Simulation summary

hydroxyl-covered monoclinic ZrO₂(1̄11) with a bridging OH density of 4.5 × 10¹⁴ cm⁻², C atom (bonded to H, O and C, and to O of the surface) of intact adsorbed benzaldehyde, coverage 0.75 per nm² by r2SCAN+rVV10 (remark: a bond of the surface opens) → d(C–H) 1.10 angstrom, d(C–O) 1.33 angstrom, bonded C–C distance 1.52 angstrom, adsorbate–surface C–O bond length 1.51 angstrom, height above the topmost non-hydrogen atom of the adsorbate-free surface 1.3 angstrom
hexagonal Os (space group P6₃/mmc), isolated 3.01 nm thick (112̄0) slab, 22 atomic layers, 300 K, current along [0001] by DFT (r2SCAN) (remark: not checked against measurements; magnetic here, unlike the bulk, perhaps spuriously; functionals differ widely on its moments) → Sharvin conductance per unit width 37.0 G₀/nm, ballistic conductance normalised to cross-sectional area 0.952 ×10¹⁵ S/m², ballistic conductance per unit area relative to bulk 0.662, conductivity normalised by its bulk value at the same constant τ 0.448, relative contribution of the majority spin channel to the total ballistic conductance 53 %
amorphous mixed oxide of indium, gallium and zinc in the atomic proportions 1:3:6, Ga atom (with a share of the trapped electrons; neighbours O at 1.90, 1.92 and 1.96 Å; nearest metal Zn at 2.43 Å; 3.41 Å from the defect) at interstitial H (charge -1; as a hydroxyl; nearest metals Ga at 2.5 Å, Zn at 2.5 Å, In at 3.0 Å, In at 3.0 Å and Ga at 3.0 Å) by HSE06 on r2SCAN geometries (remark: such values missed their lab check; a learned potential made the glass; it may ionize in a larger cell; metals trap two of the electrons, and in HSE06 such forms are almost never as stable as charge +1; the sign means little, as η is near 1) → gallium-71 quadrupolar coupling C_Q 18.7 MHz, quadrupolar asymmetry 0.96
ZrSiO₄ in non-crystalline form, reaction Si-O + NH3 → Si-NH2 + H-O of one molecule with one Si-O bond, at one 1.68 Å bond picked as typical, with the attacked Si bonded to 4 O, and the leaving O to 2 Si and 1 Zr at angles of 87° and 123° to the bond by r2SCAN on r2SCAN+rVV10 geometries (remark: not checked against measurements; a learned potential made the glass; other bonds change too; the search is unsure in glasses with a metal) → reactant complex energy with respect to the isolated molecule and the empty glass 0.06 eV